According to RPBE-D3//r2SCAN+rVV10, AlCl adsorbed on α-cristobalite SiO2(101) with 4.9 single silanols per nm² (coverage 0.61 per nm², intact) (remark: the same calculation in r2SCAN+rVV10 missed its lab check; at best metastable, as a reacted form is lower in r2SCAN+rVV10) has an adsorption energy (negative if bound) of -0.51 eV.
According to RPA+rSE@PBEsol//r2SCAN+rVV10, HNMe2 adsorbed on Si(100)-(2×1), with one H on each dimer atom (molecular adsorbate, areal density 0.85 nm⁻²) (remark: not checked against measurements) has an adsorption energy (negative if bound) of -0.33 eV.
According to RPBE-D3//r2SCAN+rVV10, HCHO on fluorinated monoclinic HfO2(-111) with 18.3 F/nm² (molecular adsorbate, areal density 0.76 nm⁻²) (remark: not checked against measurements; the surface is metastable, as it has a lower form; a bond of the surface opens) has an adsorption energy (negative if bound) of -0.54 eV.
At the r2SCAN+rVV10 level, Ti(OiPr)4 adsorbed on fluorinated α-Al2O3(0001), with 15.3 bridging F per nm² (coverage 0.73 per nm², intact) (remark: not checked against measurements) shows an adsorption energy (negative if bound) of -0.82 eV.